{"formula": "isolated Co adatom on Re(0001)", "xc": "r2SCAN+rVV10", "remark": "this method missed its lab check on barriers", "lowest-barrier direction's hop activation energy [eV]": 0.205}
{"formula": "F on O's site in amorphous In-Ga oxide (In:Ga = 1:2)", "case": "at an O site originally bonded to Ga at 1.83 Å, In at 2.06 Å, In at 2.15 Å, Fermi level at the conduction band minimum, against ½F2 and ½O2", "xc": "HISS", "remark": "a learned potential made the glass; not checked against measurements; one site in one model; it settled at another place or with other bonds; includes a lasting rearrangement of the glass", "E_f (q = +1) [eV]": 0.21}
{"formula": "CaO (calcium oxide)", "sg": "#225", "case": "under [111] uniaxial tensile stress", "xc": "r²SCAN", "bond distance r_Ca–O (bond with the largest elongation, ε_tensile = 12.5%) [Å]": 2.473, "bond distance r_Ca–O (bond with the largest elongation, ε_tensile = 15%) [Å]": 2.494, "bond distance r_Ca–O (bond with the largest elongation, ε_tensile = 17.5%) [Å]": 2.515}
{"formula": "gas-phase abstraction reaction of Br atoms with B(CH3)3 to give B(CH2)(CH3)2 and HBr", "xc": "transition-state theory with Eckart tunneling on PBE0-D3(BJ)//ωB97X-D3(BJ)", "log10(k∞/cm³ molecule⁻¹ s⁻¹) at 100 °C": -13.9, "log10(k∞/cm³ molecule⁻¹ s⁻¹) at 200 °C": -13.3, "log10(k∞/cm³ molecule⁻¹ s⁻¹) at 300 °C": -12.9, "log10(k∞/cm³ molecule⁻¹ s⁻¹) at 400 °C": -12.6}
{"formula": "α-NbO2", "sg": "I41/a", "case": "F on O's site, on the 16f site with 3 Nb neighbours at a mean 2.08 Å", "xc": "DD-RSH-CAM", "remark": "a lower state may be missing; a less sure level; may be too shallow; this method missed its lab check on levels", "FWHM at room temperature of the luminescence from hole capture by a centre of charge 0 [eV]": 0.50}
{"formula": "gaseous GeH3", "case": "name: germyl radical", "xc": "binary-encounter-Bethe (BEB) theory on G0W0 levels//ωB97X-D3(BJ)", "remark": "this method missed its lab check", "peak total electron-impact ionisation cross-section [Å²]": 5.26}
{"formula": "fluorinated monoclinic HfO2(-111), with 18.3 F per nm²", "case": "ligand transfer F* + SnCl4 → Cl* + SnFCl3, which hands Cl to a top Hf atom (originally bonded to 5 F and 3 O), 1.31 nm² cell", "xc": "rev-vdW-DF2//r2SCAN+rVV10", "remark": "not checked against measurements; the starting site has a lower form; the surface is metastable, as it has a lower form", "lowest bound-state energy found, referenced to the separated reactants [eV]": -0.30, "reaction energy from the most strongly bound state found to the separated products [eV]": 1.04}
{"formula": "chlorine-passivated Si(100)-2×1 surface with a single Cl on every dimer atom", "case": "reacted tBuNH2 (bonded to the surface, from which Cl came loose), coverage 0.85 × 10¹⁴ cm⁻²", "xc": "r2SCAN on r2SCAN+rVV10 geometries", "remark": "other products may be lower", "vacuum level with the adsorbate relative to that of the adsorbate-free surface [eV]": -1.01}
{"formula": "cubic boron arsenide", "sg": "#216", "case": "Be–vacancy defect pair (Be(B)–V(As)), charge 0, atom: Be with 3 As at 2.18 Å, part of the defect", "xc": "PBEsol ΔSCF on r2SCAN geometries", "remark": "such values missed their lab check, which had only other elements; one k-point can split like atoms by about 0.3 eV", "Be 1s BE shift referenced to the beryllium-on-boron defect with charge -1 [eV]": 1.67}
{"formula": "zinc-blende gallium arsenide", "sg": "#216", "case": "Sn–vacancy defect pair (Sn(Ga)–V(As)), charge 0, atom: As with 3 Ga at 2.43 to 2.45 Å and 1 Sn at 2.68 Å, 2.7 Å from the defect", "xc": "r²SCAN", "remark": "the vacancy's electrons may be shared out unevenly", "As Bader charge q (ground state) [e]": -0.70, "As Bader charge variation ΔQ with respect to the perfect lattice [e]": -0.03}
{"formula": "polar-face SiO2/4H-SiC structure with one Si atom near the interface replaced by C", "case": "2.3 Å into the amorphous SiO2 from interface 2, the C face, (000-1), of 4H-SiC against SiO2, at a site bonded to 4 O, Fermi level at the VBM of 4H-SiC, against graphite and Si", "xc": "HISS", "remark": "one site in one model; includes a wider rearrangement of the stack; not checked against measurements", "E_f (q = 0) [eV]": 7.66}
{"formula": "rutile (titanium dioxide)", "case": "Cr substitutional on Ti, charge state +2", "xc": "r²SCAN", "mean QTAIM charge q(O) of 3 atoms 1.7 Å from the centre of the defect [e]": -0.90, "mean QTAIM charge q(O) of 2 atoms 2.0 Å from the centre of the defect [e]": -1.09, "net Bader charge of one oxygen atom located 2.2 Å from the centre of the defect [e]": -1.10, "mean QTAIM charge q(Ti) of 2 atoms 3.0 Å from the centre of the defect [e]": 2.33, "net Bader charge of one oxygen atom located 3.3 Å from the centre of the defect [e]": -1.16, "mean QTAIM charge q(O) of 3 atoms 3.4 Å from the centre of the defect [e]": -1.16}
{"formula": "TaAl3 (tantalum trialuminide)", "sg": "#139", "case": "D0_22, constant P = 8 GPa, tension ∥ [001], other stress components relaxed, stress and strain relative to the hydrostatically compressed cell", "xc": "r²SCAN", "remark": "past the first instability in r2SCAN", "lowest phonon frequency at 17.5% tensile strain (small-supercell wavevectors, translational modes excluded, negative if imaginary) [THz]": -0.66, "lowest phonon frequency at 20% tensile strain (small-supercell wavevectors, translational modes excluded, negative if imaginary) [THz]": -1.74, "lowest phonon frequency at 22.5% tensile strain (small-supercell wavevectors, translational modes excluded, negative if imaginary) [THz]": -2.48}
{"formula": "monoclinic ZrO2(001) with a bridging hydroxyl coverage of 7.5 OH/nm²", "case": "reaction O-H* + O-Hf(C5H5)(NMe2)2* → (O)2Hf(C5H5)(NMe2)* + HNMe2 (later ligand exchange; following O-H* + HfCp(NMe2)3 → O-Hf(C5H5)(NMe2)2* + HNMe2; the grafted Hf is bonded to two O and one OH of the surface), in-plane supercell area 1.07 nm²", "xc": "ωB97M-V//r2SCAN+rVV10", "remark": "r2SCAN+rVV10 missed its lab check on barriers; the path ends above the lowest product, and the step's own rise may be far lower", "overall activation energy, largest rise from any state to a later one, with desorption included [eV]": 1.06}
{"formula": "Ga_Si substitutional defect near the SiO2/GaN interface, polar-face model", "case": "a-SiO2/GaN(0001) Ga-face, interface 1, 2.0 Å into the a-SiO2, site bonded to 4 O", "xc": "HSE06", "remark": "one site in one model; shallow levels aren't counted", "stable charge state q at EF = EV (GaN) [e]": 1, "stable charge state for the Fermi level at the GaN conduction band minimum [e]": -1}
{"formula": "gaseous Hf(C8H13O3)4 (C8H13O3 has SMILES CC([O-])=CC(=O)OC(C)(C)C)", "case": "derived from a hypothetical crystal (space group I41/a, 2 formula units per primitive cell) with the packing of the Zr analogue", "xc": "rev-vdW-DF2", "minimum harmonic wave number [1/cm]": 8}
{"formula": "hexagonal gallium nitride", "case": "Sc–vacancy defect pair (Sc(Ga)–V(Ga)), charge -1, spin 1, about Cs symmetry, nucleus: N with 3 Ga at 1.92 to 1.93 Å, with the most spin, mean of 2 alike", "xc": "r2SCAN on HSE06 geometries", "remark": "in a test radical the isotropic part was over 25% off the all-electron value", "isotropic part of the nitrogen-14 hyperfine tensor [MHz]": 30.2, "nitrogen-14 anisotropic hyperfine parameter (A∥ − a)/2 [MHz]": 18.3}
{"formula": "amorphous form of InGaZnO4", "case": "Ga atom (bonded to 5 O; 3.64 Å from the defect) at an O vacancy holding one H (charge -1; as H on metal; the missing O was bonded to 1 In, 2 Ga and 1 Zn; nearest metals Zn at 1.9 Å, Ga at 1.9 Å, In at 2.5 Å, Ga at 2.9 Å and Ga at 3.1 Å)", "xc": "r²SCAN", "remark": "not checked against measurements; a learned potential made the glass; it may ionize in a larger cell; metals trap two of the electrons, and in HSE06 such forms are almost never as stable as charge +1; includes a lasting rearrangement of the glass; without the cell's charged background, about 0.2 eV higher per unit of positive charge; with the core hole its sign may differ", "initial-state ΔBE(Ga 1s) vs. the Ga mean in the defect-free film [eV]": -0.11, "initial-state ΔBE(Ga 1s) vs. the same atom without the defect [eV]": -0.17}
{"formula": "acetylacetone (enol) adsorbed on β-Si3N4(0001) with 6.0 Cl and 6.0 NH per nm²", "case": "coverage 0.67 per nm², intact", "xc": "r2SCAN+rVV10", "net QTAIM charge of the adsorbate [e]": 0.00, "adsorption-induced vacuum level shift [eV]": -0.35}
{"formula": "aqueous-phase H2SO5 oxidation of the SiH2(OH)-SiH3 cluster model of Si at its Si-Si bond", "case": "3 more explicit waters, c(etchant) = 1 mol/L, etchant preassembled, oxidation in multiple steps", "xc": "ωB97M-V/C-PCM//B3LYP-D4", "remark": "this method missed its lab check", "ΔG of the reactant complex vs. separated reactants (25 °C) [kJ/mol]": 18.2, "relative Gibbs energy of TS1 (Si-O bond forming and H transfer, 25 °C, separated reactants taken as zero) [kJ/mol]": 60.5, "relative Gibbs energy of the intermediate adduct (25 °C, separated reactants taken as zero) [kJ/mol]": 53.4, "relative Gibbs energy of TS2 at 25 °C (forming Si–O, breaking Si–Si and O–O, 2 H transfers, separated reactants = 0) [kJ/mol]": 97.4, "Gibbs free energy of the product complex relative to the separated reactants at 25 °C [kJ/mol]": -526.4}
{"formula": "polar orthorhombic Hf0.5Zr0.5O2(111) thin film (space group Pca2_1) with rhodium (111) top and bottom electrodes shorted together", "case": "6 cation planes thick, ordered alloy, fcc Rh strained to fit the film, abrupt single-domain model, polarization counted from cubic fluorite, with 1/2 O added and 1/2 H added for each outermost cation at its top interface, polarized away from the top interface, at the interface that the polarization points away from", "xc": "r2SCAN+rVV10", "remark": "not checked against measurements", "areal density of O-H bonds [per nm²]": 4.4, "shortest length of O-H bonds [Å]": 0.98, "mean length of O-H bonds [Å]": 0.99}
{"formula": "thermal-mode ALD Co on Co(0001) (precursor: Co(CO)3(NO), co-reactant: HCOOH)", "case": "doses: 10 Pa for 2 s then 100 Pa for 10 s, with 5 s purges", "xc": "a mean-field microkinetic model on optB88-vdW//rev-vdW-DF2 (worse than guessing on published processes)", "remark": "this model missed its lab check; the model has no sink for the precursor's carbon, so any that stays limits growth; unlimited, CVD-like growth from an endless supply of gas, with solid CoN (which is unstable to its elements at 300 °C, and so stands for an impure film) favoured; the precursor alone deposits more if its residues can form a compound", "net Co deposition per ALD cycle at 300 °C [atoms/nm²]": 31, "net Co deposition per ALD cycle at 400 °C [atoms/nm²]": 1300}
{"formula": "substrate-free ZrO2 film with a thickness of 6 cation layers, cut parallel to the (111) plane of the polar Pca21 crystal", "case": "polar axis c, with 1 × (OH⁻ added on the positive face and H⁺ added on the negative face), doped with 1 Ti for Zr per 46 Å² cell, dopants in the outermost cation layer at the polarization's positive face", "xc": "PBEsol on r2SCAN+rVV10 geometries", "remark": "not checked against measurements", "E_sol (from rutile TiO2, releasing m-ZrO2) [eV per Ti]": 0.063}
{"formula": "gaseous CrO2Et2", "case": "name: diethyldioxochromium", "xc": "B2GP-PLYP-D3(BJ)//ωB97X-D3(BJ)", "remark": "not checked against measurements; the double hybrid and the other functionals disagree; spin-contaminated; an electronic state is unsure", "VIE [eV]": 12.99}